Calculated properties

crystal	space group	system	method	result
Pd3AsSe	C2/m	(100) surface, 15.3 Å film	OFR2	calculated VBM–CBM gap 0.0 eV
CdSiPAs	Cc, no. 9	-	HSE06	CBM effective mass 0.34 m_0
Hf2NiZnN	P4/nmm, no. 129	-	PBEsol	D(E) averaged from about 0.2 eV below to about 0.2 eV above EF 0.416 states/eV per atom
In5GaSe4S2	P3m1, no. 156	neutral native Ga interstitial (Ga_{i}), 36-atom supercell	HSE06+D3(BJ)	calculated widest band gap in the vicinity of the Fermi level 1.237 eV; calculated highest occupied to lowest unoccupied eigenvalue gap 0.000 eV
RuNi4Ga5	P4/mmm, no. 123	-	r²SCAN+rVV10	atomic volume 12 Å³/atom
(11-20)-oriented Zr3NbAl2C2 surface	P3m1, no. 156	slab thickness = 8.1 Å	r2SCAN	surface energy γ 2.1 J m⁻²
TiRh2Au6	Immm, no. 71	-	PET-OMat-S (machine-learned potential)	atomic volume 17 Å³/atom
TiNbZn4	F-43m, no. 216	neutral Nb-site vacancy (V_{Nb}), 24-atom cell, chemical potentials of the pure elements	r²SCAN+SOC	E_form 1.7 eV